Simulation summary

r²SCAN predicts that the (10-2) surface of MnFeSi2 (P21) has a surface energy of 1.86 J/m2. r²SCAN gives the (0001) surface plane of rhombohedral Ag3SnTe3 (No. 148) a surface energy of 0.25 J/m2. r²SCAN predicts that the (100) surface of RbNa3Hg4 (Pmma) has a surface energy of 0.29 J/m2. r²SCAN gives the (11-2) surface plane of monoclinic Ba2(CN2)Cl2 (No. 12) a surface energy of 0.33 J/m2. r²SCAN gives the (113) surface plane of tetragonal Pd5ZnP (No. 123) a surface energy of 1.50 J/m2. r2SCAN+rVV10 gives the (101) surface plane of orthorhombic Y2Ge (No. 62) a surface energy of 1.23 J/m2. r2SCAN+rVV10 predicts that the (12-32) surface plane of rhombohedral Li3Sc5Te8 (No. 166) has a surface energy of 0.67 J/m2. r2SCAN+rVV10 gives the (0001) surface plane of trigonal barium metaantimonate (No. 162) a surface energy of 0.96 J/m2. r²SCAN predicts that the (100) surface plane of orthorhombic Mg2AsN3 (No. 36) has a surface energy of 1.49 J/m2. r²SCAN gives the (110) surface plane of orthorhombic SrCd2O3 (No. 71) (remark: perhaps lowered by a distortion) a surface energy of 0.87 J/m2. r2SCAN+rVV10 predicts that the (001) surface of AgIn3Sb2Te2 (P-4m2) has a surface energy of 0.29 J/m2. r2SCAN+rVV10 gives the (0001) surface of TlHfSe2 (R-3m) a surface energy of 0.26 J/m2. r²SCAN predicts that the (100) surface plane of monoclinic Rb2Te5 (No. 12) has a surface energy of 0.19 J/m2. r²SCAN gives the (100) surface plane of orthorhombic ZrTi2O (No. 65) a surface energy of 1.94 J/m2. r²SCAN predicts that the (3-2-12) surface plane of rhombohedral Ca3SiN3 (No. 148) has a surface energy of 0.93 J/m2. r²SCAN gives the (10-12) surface of SrRh6Si4 (P-6m2) a surface energy of 1.99 J/m2. r2SCAN+rVV10 predicts that the (101) surface plane of monoclinic rubidium trifluoromethanolate (No. 14) has a surface energy of 0.24 J/m2. r²SCAN gives the (310) surface plane of tetragonal ZnZr8N4 (No. 87) a surface energy of 1.75 J/m2. r²SCAN predicts that the (100) surface plane of L12 Fe3Ga has a surface energy of 2.22 J/m2. r2SCAN+rVV10 predicts that the (132) surface plane of orthorhombic Ga5As3Te3 (No. 25) has a surface energy of 0.66 J/m2. r2SCAN+rVV10 predicts that the (101) surface plane of tetragonal Th4AlGe (No. 97) has a surface energy of 1.50 J/m2. r2SCAN+rVV10 gives the (11-1) surface plane of monoclinic AgRhS2 (No. 11) a surface energy of 0.82 J/m2. r²SCAN gives the (110) surface of Ho4RhIn (F-43m) a surface energy of 1.26 J/m2. r²SCAN predicts that the (114) surface of Be2SnGeP4 (I-4) (remark: may be polar) has a surface energy of 1.15 J/m2.